Calculated properties

## tetragonal Pd2CeSi2 (I4/mmm, No. 139), (100) slab, film thickness 8.3 Å
r²SCAN results
remark: doubtful
electron work function: 3.98 eV